Simulation summary

r2SCAN+rVV10 run on a free-standing (111) film of 5 cation layers cut from cubic P-43m HfO2, in-plane lattice relaxed, with areas as cut, bare, held to its symmetry (remark: not checked against measurements; keeps its phase only while its symmetry is held) finished: E_surf (mean of both faces) = 1.31 J/m^2, relative energy ΔE referenced to monoclinic P21/c bulk = 514.1 meV per cation, absolute value of the vacuum-level discontinuity across the film = 0.59 eV
LDA on r2SCAN+rVV10 geometries run on a free-standing (100) film of 8 cation layers cut from tetragonal (P42/nmc) ZrO2, indexed on a 3.6 × 3.6 × 5.2 Å cell, with 1 × (O added as a peroxide) on each face per 37 Å² cell (remark: not checked against measurements; it may have no barrier to the lower form; only metastable) finished: E_surf (mean of both faces, relative to the crystal and free O2 at 0 K) = 1.55 J/m^2, formation energy relative to monoclinic P21/c bulk and gas-phase O2 at 0 K = 508.3 meV per cation, absolute value of the vacuum-level discontinuity across the film = 0.00 eV
one-shot HSE06 on r2SCAN+rVV10 orbitals and geometries run on free-standing (111) slab of polar orthorhombic (Pca21) Hf0.5Zr0.5O2 with 4 cation layers, (1×2) slab polarized along c, alternating planes of hafnium and zirconium, 1 O²⁻ per 91 Å² cell taken from the negative face and placed on the positive face (remark: not checked against measurements) finished: E_surf (mean of both faces) = 1.25 J/m^2, relative energy ΔE referenced to monoclinic P21/c bulk = 507.7 meV per cation, parent-crystal ΔE vs. bulk monoclinic (P21/c) = 66.1 meV per cation, formation energy per surface charge pair, referenced to the bare film (negative values are favorable) = -0.248 eV, ΔIP vs. bare film (bulk VBM reference, mean of both surfaces) = -0.07 eV